Relaxed structures from a DFT study of interstitial H in amorphous Al-Sn-Zn oxide (Al:Sn:Zn = 1:2:4)

They can include metastable forms and reference structures, such as a clean host or a free molecule. Learned potentials proposed many of the starting structures, and made any amorphous part.

A periodic cell (Al10O95Sn20Zn40), relaxed in r2SCAN:
165
Lattice="12.7325 0 0 0 12.7325 0 0 0 12.7325" pbc="T T T"
Sn 5.873 8.394 0.042
Zn 5.183 0.824 0.222
O 8.11 4.251 0.182
Sn 9.07 8.92 0.17
Zn 1.192 5.343 0.333
O 11.577 11.433 0.321
O 7.893 1.321 0.621
O 5.183 2.711 0.817
Zn 0.493 10.588 0.911
O 10.494 1.748 1.036
O 4.279 9.223 1.022
O 6.2 6.788 1.089
Zn 2.437 1.407 1.167
O 0.479 1.494 1.23
Zn 7.927 5.885 1.247
O 7.285 9.387 1.166
Zn 7.056 3.087 1.322
Zn 2.559 8.377 1.316
O 0.352 8.565 1.433
Zn 4.84 5.557 1.544
O 3.905 0.115 1.605
Sn 11.953 3.2 1.572
Zn 4.357 10.988 1.594
O 8.653 11.69 1.571
O 10.519 4.605 1.685
O 10.041 9.078 1.903
Zn 10.527 10.906 1.994
O 0.659 4.602 2.078
Sn 9.115 0.852 2.236
O 1.23 11.548 2.312
O 2.936 2.907 2.373
Al 7.465 10.648 2.397
O 3.287 5.99 2.606
O 6.093 4.491 2.699
O 5.962 11.393 2.667
Zn 0.031 0.454 2.921
O 8.29 2.652 2.902
Zn 4.773 2.976 2.868
O 10.85 12.506 2.987
O 8.339 6.255 3.247
Sn 0.195 7.778 3.333
O 2.128 8.705 3.294
O 11.798 2.323 3.355
Sn 2.183 4.441 3.394
Zn 10.171 5.379 3.354
Zn 4.797 12.713 3.44
Zn 9.396 8.136 3.563
O 11.139 7.078 3.716
O 8.267 9.94 3.803
Al 6.963 5.37 3.985
O 5.523 1.617 4.075
Zn 3.245 7.215 4.098
Sn 1.476 10.737 4.116
O 3.585 11.208 4.103
O 8.519 0.356 4.166
O 12.517 9.508 4.296
O 1.317 6.24 4.407
Sn 7.401 2.034 4.565
O 0.455 12.373 4.71
O 1.313 3.179 4.834
O 3.789 4.04 4.808
Zn 10.445 0.098 4.869
O 5.811 6.316 4.902
O 10.355 4.388 5
Sn 12 3.242 5.054
O 7.182 4.03 5.24
O 3.87 8.095 5.659
O 9.505 8.64 5.714
Zn 11.237 9.654 5.704
Sn 4.068 10.095 5.686
Sn 8.219 10.38 5.711
O 6.135 9.518 5.833
O 11.454 1.521 5.92
O 2.061 10.251 6.023
Zn 5.346 4.462 6.089
O 10.04 11.344 6.11
Sn 2.926 2.84 6.179
Zn 1.13 5.863 6.333
Zn 0.454 0.368 6.445
O 7.975 1.776 6.434
Sn 5.64 7.49 6.514
O 12.458 4.448 6.627
O 2.311 1.029 6.701
O 7.126 11.772 6.72
Zn 10.633 5.178 6.759
O 4.751 2.707 7.078
Zn 8.128 3.636 7.065
O 7.462 6.727 7.209
O 2.253 4.392 7.321
Zn 0.953 9.301 7.274
O 4.543 11.152 7.291
O 12.021 10.211 7.359
Al 7.866 0.406 7.513
O 4.93 5.82 7.548
O 1.139 7.348 7.498
Zn 10.538 1.8 7.59
Sn 9.017 7.892 7.596
O 7.996 9.625 7.648
O 10.644 6.775 7.729
Al 6.204 10.348 7.716
O 9.92 3.612 7.819
Zn 3.412 12.595 7.81
Al 10.821 11.506 7.893
O 12.082 0.164 8.099
O 9.526 0.254 8.133
O 5.389 8.711 8.137
Zn 0.614 3.689 8.179
O 6.852 3.857 8.443
Zn 3.519 5.017 8.678
Zn 6.533 5.747 8.734
O 7.148 1.019 8.981
Sn 5.613 2.385 9.001
O 2.219 9.155 9.148
Al 1.547 7.484 9.179
O 4.57 0.576 9.345
O 1.165 2.109 9.252
O 10.093 10.685 9.293
O 2.001 12.376 9.302
O 6.454 10.868 9.423
Al 0.334 0.344 9.571
O 12.234 4.247 9.632
O 9.09 8.018 9.609
O 3.822 3.37 9.713
Zn 10.25 4.105 9.713
Zn 11.106 6.967 9.657
Zn 4.401 9.041 9.709
O 2.747 6.386 9.864
Zn 8.193 9.909 9.894
Zn 8.901 1.042 9.987
Zn 2.878 1.439 10.042
O 0.1 7.639 10.154
O 12.693 11.384 10.332
Al 5.341 11.919 10.309
Sn 1.912 10.675 10.405
O 7.13 5.833 10.484
O 9.071 2.867 10.615
O 3.934 10.799 10.581
O 9.945 5.768 10.654
Al 8.45 6.883 10.908
O 5.944 2.79 10.982
Sn 0.376 3.089 11.003
Zn 7.442 4.02 11.044
O 12.595 1.151 11.097
Sn 10.81 11.004 11.134
O 4.576 7.915 11.282
O 9.89 0.13 11.351
Al 3.43 6.602 11.492
O 7.423 8.4 11.463
O 8.867 10.544 11.74
Sn 4.136 3.361 11.835
O 11.017 9.019 11.834
O 6.096 12.318 11.837
O 1.94 3.934 11.898
O 3.296 1.51 11.959
O 1.378 9.731 12.089
Sn 0.078 8.056 12.158
O 11.723 3.586 12.327
O 4.259 5.279 12.322
Zn 8.032 12.31 12.359
Zn 9.314 2.647 12.513
Zn 10.556 5.438 12.607
O 12.279 6.261 12.626
O 2.121 7.091 12.59
Zn 11.723 0.626 12.718
O 9.074 6.929 12.709

A periodic cell (Al10HO95Sn20Zn40, charge +1), relaxed in r2SCAN:
166
Lattice="12.7325 0 0 0 12.7325 0 0 0 12.7325" pbc="T T T"
Sn 5.842 8.438 0.137
Sn 9.092 8.954 0.132
O 8.011 4.272 0.212
Zn 5.13 0.688 0.268
O 11.707 11.545 0.306
Zn 1.174 5.305 0.443
O 7.96 1.325 0.628
O 12.038 6.825 0.667
O 5.195 2.595 0.842
Zn 0.776 10.829 0.765
O 10.57 1.866 0.926
O 4.261 9.209 1.098
Zn 2.508 1.418 1.238
O 0.54 1.586 1.178
Zn 7.854 5.902 1.233
O 6.178 6.831 1.168
O 7.396 9.364 1.215
Zn 7.01 3.064 1.364
O 0.609 8.901 1.386
Sn 12.006 3.257 1.586
O 10.47 4.567 1.647
Zn 4.787 5.613 1.607
Zn 2.667 8.12 1.588
O 8.719 11.68 1.563
O 3.92 0.082 1.689
O 10.259 9.134 1.8
Zn 10.627 11.012 1.917
Zn 4.192 10.857 2.022
Sn 9.199 0.905 2.202
O 0.647 4.647 2.187
O 2.966 3.058 2.297
O 1.291 11.704 2.311
Sn 11.879 8.04 2.438
Al 7.525 10.655 2.425
O 3.197 6.192 2.536
O 6.017 4.479 2.701
O 6.006 11.336 2.743
Zn 0.105 0.51 2.91
O 8.354 2.699 2.89
Zn 4.76 2.935 2.928
O 10.909 12.611 2.879
O 11.833 2.322 3.334
Zn 9.994 5.209 3.344
O 8.209 6.19 3.279
O 2.481 9.014 3.368
Zn 4.922 0.013 3.487
Sn 2.235 4.508 3.458
O 10.785 7.024 3.659
O 8.316 9.852 3.808
Zn 9.023 7.941 3.853
O 12.303 9.467 3.922
Al 6.851 5.314 4.017
Sn 1.36 10.614 4.007
O 8.609 0.367 4.118
O 5.641 1.633 4.096
O 3.615 11.355 4.134
Zn 2.939 7.335 4.253
Sn 7.519 2.031 4.571
O 1.591 6.007 4.64
O 0.269 12.229 4.692
Zn 10.608 0.034 4.796
O 1.365 3.06 4.831
O 3.867 3.932 4.794
Sn 12.072 3.219 5.045
O 10.372 4.31 4.986
O 5.768 6.265 4.987
O 7.187 3.994 5.256
Zn 11.259 9.545 5.531
Sn 3.995 10.095 5.613
Sn 8.232 10.348 5.73
O 3.832 8.113 5.802
O 9.479 8.569 5.769
O 11.487 1.508 5.91
O 6.152 9.485 5.86
O 1.962 10.228 5.943
O 10.077 11.308 6.018
Zn 5.317 4.458 6.135
Sn 2.959 2.791 6.18
Zn 0.547 0.31 6.374
O 8.164 1.765 6.447
Zn 1.219 5.803 6.451
O 12.451 4.427 6.624
Sn 5.613 7.488 6.563
O 2.368 0.966 6.663
Zn 10.622 5.168 6.697
O 7.131 11.776 6.681
O 4.784 2.674 7.103
Zn 8.079 3.686 7.069
O 7.463 6.714 7.232
Zn 0.956 9.215 7.23
O 11.952 10.035 7.254
O 4.516 11.081 7.266
Zn 10.312 1.83 7.374
O 2.285 4.299 7.374
Al 7.917 0.362 7.504
O 4.925 5.807 7.607
O 1.04 7.271 7.615
Sn 9.006 7.868 7.672
O 8.041 9.652 7.673
Al 6.192 10.326 7.683
Al 10.926 11.521 7.712
O 9.882 3.647 7.83
O 10.6 6.68 7.805
Zn 3.484 12.591 7.787
O 12.212 0.045 8.012
O 9.595 0.161 8.116
Zn 0.574 3.644 8.133
O 5.473 8.68 8.227
O 6.866 3.862 8.495
Zn 3.529 4.969 8.726
Zn 6.526 5.761 8.766
O 7.212 1.034 8.95
Sn 5.639 2.375 9.017
O 2.134 9.178 9.097
H 10.744 9.714 9.116
O 1.169 2.167 9.241
Al 1.599 7.477 9.237
O 10.362 10.6 9.217
O 4.614 0.569 9.331
O 2.023 12.48 9.293
O 6.461 10.899 9.386
Al 0.318 0.436 9.532
Zn 11.474 6.436 9.546
O 12.246 4.395 9.609
Zn 10.188 4.092 9.71
O 9.025 8.098 9.663
O 3.854 3.331 9.75
Zn 4.457 8.997 9.775
O 2.831 6.403 9.879
Zn 8.911 1.085 9.978
Zn 2.918 1.464 10.046
Zn 7.887 9.744 10.04
O 0.202 7.427 10.319
Sn 1.954 10.753 10.298
Al 5.357 11.927 10.298
O 12.722 11.528 10.375
O 7.233 5.843 10.475
O 3.963 10.796 10.503
O 9.084 2.884 10.668
O 10.06 5.779 10.735
Al 8.545 6.876 10.916
O 12.427 1.36 10.996
O 5.975 2.761 11.003
Sn 0.462 3.215 10.971
Zn 7.409 4.035 11.057
Sn 10.877 11.087 11.196
O 9.87 0.111 11.297
O 4.542 7.917 11.374
Al 3.426 6.562 11.548
O 7.373 8.411 11.52
O 8.904 10.537 11.662
O 2.052 4.023 11.847
O 11.12 9.117 11.803
O 6.131 12.308 11.819
Sn 4.179 3.332 11.894
O 3.286 1.494 11.975
O 1.456 9.829 11.962
Sn 0.209 8.177 12.185
Zn 8.046 12.328 12.347
O 12.146 4.082 12.434
O 4.317 5.27 12.367
Zn 9.244 2.746 12.576
O 2.027 7.024 12.599
Zn 11.849 0.722 12.704
Zn 10.64 5.574 12.694
O 9.083 6.969 12.731

A periodic cell (Al10HO95Sn20Zn40, charge +1), relaxed in HSE06:
166
Lattice="12.7325 0 0 0 12.7325 0 0 0 12.7325" pbc="T T T"
Sn 5.851 8.422 0.143
Sn 9.087 8.954 0.124
O 8.018 4.266 0.221
Zn 5.108 0.699 0.25
O 11.7 11.557 0.291
Zn 1.202 5.288 0.441
O 7.965 1.32 0.632
O 12.03 6.857 0.669
O 5.184 2.613 0.828
Zn 0.762 10.834 0.759
O 10.569 1.869 0.944
O 4.279 9.198 1.088
Zn 2.517 1.429 1.245
O 0.54 1.588 1.182
Zn 7.859 5.899 1.239
O 6.179 6.819 1.162
O 7.404 9.355 1.215
Zn 7.004 3.059 1.358
O 0.591 8.911 1.369
Sn 12.014 3.256 1.595
Zn 4.788 5.603 1.607
Zn 2.667 8.124 1.573
O 8.708 11.684 1.568
O 3.927 0.073 1.684
O 10.494 4.569 1.657
O 10.254 9.161 1.773
Zn 10.616 11.041 1.891
Zn 4.214 10.844 2.019
Sn 9.191 0.908 2.199
O 0.667 4.631 2.181
O 2.966 3.048 2.333
O 1.286 11.691 2.314
Sn 11.859 8.077 2.416
Al 7.534 10.642 2.431
O 3.195 6.169 2.537
O 6.018 4.474 2.71
O 6.018 11.32 2.741
Zn 0.102 0.501 2.924
O 8.343 2.683 2.89
Zn 4.761 2.939 2.949
O 10.894 12.625 2.883
O 11.866 2.335 3.34
Zn 10.02 5.231 3.348
O 8.212 6.177 3.289
O 2.455 9.001 3.346
Sn 2.235 4.505 3.466
Zn 4.928 12.728 3.479
O 10.782 7.06 3.635
O 8.309 9.85 3.828
Zn 9.009 7.933 3.875
O 12.301 9.471 3.911
Al 6.86 5.298 4.024
Sn 1.361 10.6 3.996
O 8.598 0.374 4.102
O 5.646 1.618 4.091
O 3.631 11.32 4.128
Zn 2.925 7.336 4.239
Sn 7.51 2.023 4.562
O 1.603 5.993 4.648
O 0.296 12.212 4.693
Zn 10.564 0.047 4.794
O 1.367 3.078 4.848
O 3.862 3.929 4.809
O 10.418 4.33 4.982
O 5.802 6.253 5.009
Sn 12.083 3.218 5.051
O 7.191 3.972 5.253
Zn 11.253 9.565 5.524
Sn 3.998 10.088 5.614
Sn 8.228 10.333 5.747
O 3.868 8.116 5.764
O 9.474 8.575 5.789
O 11.486 1.508 5.895
O 6.165 9.478 5.869
O 1.972 10.194 5.918
O 10.06 11.311 6.021
Zn 5.32 4.461 6.143
Sn 2.955 2.803 6.19
Zn 0.548 0.309 6.369
O 8.161 1.743 6.424
Zn 1.214 5.797 6.457
O 12.46 4.403 6.639
Sn 5.62 7.489 6.563
O 2.366 0.987 6.667
Zn 10.639 5.152 6.72
O 7.137 11.763 6.682
O 4.768 2.672 7.114
Zn 8.077 3.64 7.075
O 7.462 6.74 7.243
Zn 0.957 9.222 7.236
O 11.958 10.059 7.241
O 4.516 11.087 7.244
Zn 10.33 1.818 7.372
O 2.289 4.298 7.385
Al 7.913 0.356 7.496
O 4.931 5.821 7.61
O 1.038 7.27 7.621
Sn 9.004 7.873 7.684
O 8.042 9.649 7.688
Al 6.184 10.321 7.678
Al 10.926 11.532 7.708
O 9.879 3.631 7.832
O 10.584 6.683 7.811
Zn 3.487 12.6 7.782
O 12.202 0.066 8.016
O 9.587 0.165 8.116
Zn 0.589 3.651 8.16
O 5.45 8.685 8.212
O 6.845 3.858 8.473
Zn 3.534 4.985 8.729
Zn 6.546 5.758 8.757
O 7.2 1.042 8.928
Sn 5.63 2.379 9.014
O 2.093 9.193 9.092
H 10.814 9.742 9.089
Al 1.588 7.486 9.241
O 10.39 10.601 9.212
O 4.609 0.575 9.328
O 1.169 2.165 9.267
O 2.015 12.477 9.298
O 6.441 10.886 9.384
Al 0.315 0.44 9.539
O 12.243 4.381 9.628
Zn 11.46 6.454 9.557
Zn 10.192 4.086 9.718
O 9.018 8.088 9.668
O 3.861 3.339 9.751
Zn 4.477 9.005 9.789
O 2.829 6.423 9.881
Zn 8.901 1.086 9.968
Zn 7.882 9.737 10.041
Zn 2.917 1.465 10.05
O 0.2 7.428 10.329
Sn 1.941 10.755 10.292
Al 5.345 11.926 10.289
O 12.718 11.539 10.38
O 7.246 5.838 10.472
O 3.945 10.801 10.491
O 9.083 2.878 10.669
O 10.063 5.776 10.744
Al 8.551 6.87 10.921
O 12.413 1.368 10.996
O 5.968 2.775 10.989
Sn 0.453 3.209 10.982
Zn 7.414 4.035 11.07
Sn 10.874 11.09 11.191
O 9.843 0.089 11.286
O 4.551 7.914 11.382
Al 3.421 6.574 11.547
O 7.366 8.411 11.528
O 8.91 10.521 11.658
O 2.047 4.006 11.835
O 11.129 9.132 11.798
O 6.121 12.316 11.802
Sn 4.181 3.339 11.878
O 1.446 9.834 11.947
O 3.293 1.51 11.974
Sn 0.204 8.187 12.182
O 12.155 4.071 12.447
O 4.295 5.268 12.358
Zn 8.035 12.319 12.351
Zn 9.243 2.733 12.578
O 2.02 7.03 12.597
Zn 11.854 0.735 12.713
Zn 10.656 5.583 12.707
O 9.083 6.979 12.729

A periodic cell (Al10HO95Sn20Zn40, charge +1), relaxed in r2SCAN:
166
Lattice="12.7325 0 0 0 12.7325 0 0 0 12.7325" pbc="T T T"
O 9.037 6.972 0.05
Sn 5.833 8.419 0.112
Sn 9.021 8.954 0.141
O 8.013 4.269 0.19
O 11.696 11.453 0.242
Zn 5.12 0.674 0.252
Zn 1.181 5.232 0.424
O 7.961 1.339 0.621
O 12.034 6.835 0.684
Zn 0.78 10.834 0.739
O 5.195 2.582 0.844
O 10.557 1.857 0.934
O 4.253 9.2 1.072
Zn 2.488 1.409 1.223
O 0.518 1.556 1.161
Zn 7.834 5.872 1.249
O 6.165 6.824 1.16
O 7.34 9.382 1.209
Zn 7.013 3.057 1.337
O 0.639 8.897 1.406
Sn 12.006 3.233 1.585
Zn 4.772 5.601 1.582
Zn 2.697 8.095 1.626
O 8.687 11.694 1.562
O 3.905 0.071 1.681
O 10.475 4.557 1.651
O 10.259 9.146 1.747
Zn 10.602 11.028 1.867
Zn 4.193 10.856 1.987
Sn 9.18 0.908 2.212
O 0.646 4.633 2.196
O 2.961 3.052 2.288
O 1.276 11.697 2.301
Sn 11.864 8.054 2.423
Al 7.491 10.674 2.414
O 3.201 6.196 2.544
O 6.011 4.483 2.687
O 5.973 11.331 2.775
Zn 0.085 0.496 2.892
O 8.336 2.698 2.898
Zn 4.761 2.928 2.903
O 10.886 12.599 2.877
O 11.824 2.304 3.34
Zn 10.011 5.225 3.342
O 8.208 6.187 3.276
O 2.506 9.018 3.395
Zn 4.876 0.017 3.49
Sn 2.24 4.503 3.457
O 10.767 7.051 3.652
Zn 8.999 7.952 3.832
O 8.311 9.869 3.778
O 12.294 9.487 3.896
Al 6.845 5.315 4.003
Sn 1.358 10.621 4.001
O 8.594 0.364 4.136
O 5.619 1.632 4.095
O 3.573 11.377 4.152
Zn 2.939 7.331 4.277
Sn 7.495 2.03 4.576
O 1.608 5.996 4.661
O 0.242 12.224 4.694
Zn 10.629 0.047 4.814
O 1.379 3.055 4.82
O 3.872 3.932 4.793
Sn 12.094 3.214 5.04
O 10.419 4.346 4.988
O 5.782 6.29 4.971
O 7.167 4.006 5.248
Zn 11.255 9.634 5.494
Sn 3.973 10.097 5.608
O 9.462 8.609 5.728
Sn 8.22 10.416 5.685
O 3.846 8.117 5.82
O 6.178 9.507 5.844
O 11.49 1.528 5.94
O 1.939 10.219 5.947
O 10.06 11.33 6.037
Zn 5.309 4.453 6.131
Sn 2.97 2.768 6.171
Zn 0.525 0.279 6.396
O 8.149 1.813 6.449
Zn 1.23 5.761 6.468
Sn 5.646 7.5 6.541
O 2.367 0.944 6.641
O 12.479 4.378 6.654
Zn 10.677 5.125 6.747
O 7.139 11.817 6.689
O 4.792 2.664 7.1
Zn 8.054 3.732 7.067
O 7.539 6.713 7.233
Zn 0.917 9.274 7.269
O 11.867 9.959 7.273
O 4.52 11.069 7.257
Zn 10.294 1.932 7.37
O 2.302 4.28 7.377
Al 7.929 0.411 7.517
O 4.942 5.824 7.588
O 0.804 7.242 7.596
H 11.672 7.198 7.551
Sn 9.024 7.954 7.608
O 10.766 6.824 7.718
O 8.055 9.697 7.656
Al 6.201 10.348 7.669
Al 10.872 11.455 7.813
Zn 3.482 12.578 7.782
O 9.839 3.755 7.858
O 12.223 12.684 8.02
O 9.612 0.271 8.109
Zn 0.617 3.572 8.168
O 5.532 8.677 8.198
O 6.851 3.871 8.504
Zn 3.549 4.956 8.723
Zn 6.526 5.768 8.755
O 7.236 1.056 8.978
Sn 5.648 2.362 9.024
O 2.034 9.111 9.032
O 1.235 2.06 9.247
Al 1.478 7.411 9.205
O 4.632 0.545 9.326
O 10.15 10.679 9.26
O 2.065 12.387 9.272
O 6.511 10.904 9.369
Al 0.363 0.347 9.519
O 12.275 4.184 9.631
O 9.1 8.023 9.624
O 3.875 3.324 9.748
Zn 10.325 4.239 9.753
O 2.763 6.379 9.847
Zn 4.629 8.968 9.797
Zn 8.251 10.046 9.821
Zn 9.018 1.127 9.964
Zn 2.942 1.405 10.053
Zn 10.981 7.478 10.13
Sn 1.992 10.662 10.267
O 0.028 11.424 10.333
Al 5.39 11.902 10.288
O 0.158 7.407 10.364
O 7.156 5.83 10.491
O 4.011 10.729 10.46
O 9.168 2.947 10.638
O 10.024 5.877 10.789
O 12.498 1.236 11.014
O 5.993 2.745 11.01
Sn 0.482 3.103 11.002
Zn 7.45 4.004 11.008
Al 8.414 6.888 10.975
Sn 10.886 11.031 11.088
O 9.896 0.117 11.337
O 4.541 7.87 11.353
Al 3.405 6.53 11.509
O 7.382 8.41 11.492
O 11.132 8.981 11.666
O 8.938 10.54 11.704
O 6.139 12.288 11.822
Sn 4.191 3.311 11.885
O 2.07 3.945 11.864
O 3.32 1.453 11.973
O 1.526 9.803 11.979
Sn 0.296 8.152 12.228
O 4.303 5.254 12.347
Zn 8.066 12.35 12.327
O 12.172 4.054 12.442
Zn 9.255 2.745 12.551
O 2.035 6.973 12.604
Zn 11.744 0.66 12.671
Zn 10.632 5.578 12.712

A periodic cell (Al10HO95Sn20Zn40, charge +1), relaxed in HSE06:
166
Lattice="12.7325 0 0 0 12.7325 0 0 0 12.7325" pbc="T T T"
O 9.043 6.987 0.053
Sn 5.831 8.399 0.123
Sn 8.989 8.956 0.146
Zn 5.102 0.682 0.238
O 8.017 4.267 0.202
O 11.694 11.467 0.229
Zn 1.204 5.216 0.422
O 7.968 1.337 0.626
O 12.034 6.865 0.684
Zn 0.773 10.84 0.733
O 5.184 2.6 0.83
O 10.559 1.859 0.948
O 4.263 9.19 1.066
Zn 2.497 1.421 1.23
O 0.519 1.555 1.164
O 6.163 6.814 1.163
O 7.329 9.38 1.217
Zn 7.008 3.052 1.332
Zn 7.839 5.873 1.255
O 0.62 8.91 1.389
Sn 12.017 3.228 1.591
Zn 4.772 5.589 1.585
Zn 2.697 8.092 1.617
O 8.672 11.698 1.565
O 3.912 0.064 1.678
O 10.5 4.554 1.654
O 10.25 9.172 1.713
Zn 10.589 11.055 1.838
Zn 4.212 10.844 1.989
Sn 9.174 0.913 2.208
O 0.666 4.615 2.19
O 2.963 3.045 2.322
O 1.273 11.684 2.306
Sn 11.84 8.091 2.395
Al 7.495 10.668 2.427
O 3.198 6.176 2.547
O 6.012 4.479 2.697
O 5.98 11.321 2.78
Zn 0.082 0.482 2.903
O 8.326 2.683 2.897
Zn 4.763 2.932 2.921
O 10.871 12.611 2.878
O 11.859 2.31 3.341
Zn 10.037 5.244 3.338
O 8.212 6.173 3.286
O 2.473 9.001 3.376
Zn 4.876 0.003 3.486
Sn 2.239 4.5 3.465
O 10.76 7.085 3.62
O 8.305 9.869 3.795
Zn 8.984 7.941 3.856
O 12.287 9.488 3.883
Al 6.854 5.298 4.012
Sn 1.355 10.603 3.991
O 8.585 0.373 4.118
O 5.625 1.618 4.091
O 3.585 11.338 4.146
Zn 2.923 7.331 4.27
Sn 7.487 2.024 4.566
O 1.617 5.98 4.67
O 0.264 12.201 4.695
Zn 10.584 0.056 4.811
O 1.382 3.07 4.836
O 3.865 3.929 4.809
Sn 12.105 3.205 5.042
O 10.468 4.358 4.973
O 5.819 6.279 4.997
O 7.17 3.984 5.246
Zn 11.245 9.652 5.484
Sn 3.969 10.091 5.613
O 9.45 8.612 5.748
Sn 8.215 10.399 5.702
O 3.882 8.123 5.782
O 11.487 1.525 5.923
O 6.195 9.499 5.856
O 1.944 10.182 5.923
O 10.041 11.331 6.039
Zn 5.311 4.458 6.139
Sn 2.965 2.781 6.182
Zn 0.527 0.273 6.39
O 8.147 1.789 6.427
Zn 1.216 5.752 6.473
Sn 5.653 7.503 6.544
O 2.365 0.964 6.643
O 12.483 4.349 6.664
O 7.145 11.805 6.69
Zn 10.688 5.105 6.751
O 4.774 2.664 7.111
Zn 8.052 3.687 7.073
O 7.535 6.738 7.244
O 4.522 11.078 7.235
Zn 0.911 9.27 7.268
O 11.872 9.982 7.255
Zn 10.306 1.92 7.364
O 2.301 4.278 7.387
Al 7.926 0.405 7.511
H 11.646 7.199 7.549
O 4.946 5.84 7.593
O 0.8 7.238 7.605
Sn 9.019 7.957 7.621
O 10.743 6.825 7.69
O 8.057 9.692 7.672
Al 6.195 10.345 7.664
Al 10.877 11.46 7.812
Zn 3.485 12.588 7.778
O 9.839 3.741 7.855
O 12.219 12.7 8.024
O 9.604 0.275 8.111
Zn 0.627 3.573 8.19
O 5.511 8.685 8.187
O 6.827 3.87 8.479
Zn 3.551 4.97 8.723
Zn 6.546 5.766 8.746
O 7.226 1.069 8.956
Sn 5.641 2.368 9.021
O 2.002 9.122 9.035
Al 1.471 7.417 9.211
O 4.631 0.553 9.322
O 1.236 2.057 9.27
O 10.166 10.687 9.261
O 2.062 12.385 9.274
O 6.501 10.902 9.364
Al 0.363 0.35 9.524
O 12.273 4.163 9.649
O 9.102 8.025 9.629
O 3.882 3.332 9.749
Zn 10.324 4.24 9.761
O 2.764 6.396 9.849
Zn 4.647 8.978 9.811
Zn 8.265 10.067 9.803
Zn 9.012 1.132 9.959
Zn 2.945 1.406 10.058
Zn 10.982 7.502 10.167
Sn 1.983 10.666 10.261
O 0.028 11.437 10.339
Al 5.383 11.905 10.278
O 0.166 7.398 10.378
O 3.999 10.737 10.446
O 7.18 5.828 10.482
O 9.168 2.947 10.645
O 10.034 5.885 10.799
O 12.486 1.243 11.012
O 5.987 2.763 10.995
Sn 0.478 3.095 11.012
Zn 7.454 4.009 11.025
Al 8.425 6.889 10.982
Sn 10.89 11.034 11.087
O 9.872 0.097 11.329
O 4.55 7.868 11.361
Al 3.402 6.539 11.509
O 7.373 8.398 11.516
O 11.171 9 11.648
O 8.95 10.516 11.698
O 6.132 12.297 11.805
Sn 4.193 3.317 11.87
O 2.068 3.928 11.852
O 3.327 1.47 11.972
O 1.525 9.812 11.965
Sn 0.305 8.162 12.224
O 4.285 5.252 12.339
Zn 8.058 12.345 12.33
O 12.187 4.041 12.454
Zn 9.257 2.742 12.559
O 2.035 6.978 12.605
Zn 11.751 0.672 12.678
Zn 10.655 5.589 12.724
